Computed values

Sn5PbC4Ge2 (P1)
functional: DFT (LDA)
volume: 18.9 Å³/atom

ZnIn3PSe4 (P1, triclinic)
functional: hybrid DFT (HSE06)
density: 5.077 g/cm³
mean distance to the nearest neighbour: 2.497 Å
lattice constant a: 5.843 Å
lattice constant b: 7.113 Å
lattice constant c: 7.151 Å
mean distance from Se to its 3 nearest neighbours: 2.585 Å

ordered Si0.5Ge0.25Sn0.25 (P3m1, trigonal), (10-10) biaxial strain, ε = -1%
functional: DFT-PBEsol
density of states within about 0.2 eV of the Fermi level: 0.144 states/eV per atom
energy relative to the unstrained cell: 2.098 meV/atom
mean in-plane stress, positive in tension: -1.418 GPa

RuIrAu2 (I-4m2, tetragonal)
functional: hybrid DFT (HSE06)
volume: 15.3 Å³/atom

LiYSeTe (P3m1)
functional: DFT-PBEsol
bulk modulus: 37 GPa

Sr2ScO3H (I4mm, tetragonal)
functional: hybrid DFT (HSE06)
calculated band gap: 5.53 eV

ordered Sn0.25Si0.75 (Cmcm, orthorhombic), (100) biaxial strain, ε = -2.25%
functional: hybrid DFT (HSE06)
calculated band gap: 0.00 eV

Al2Ga2P2BiSb (Pmm2, orthorhombic)
functional: PET-OMAD-S (machine-learned potential)
lowest optical phonon at the zone centre (negative if imaginary): 47.78 cm⁻¹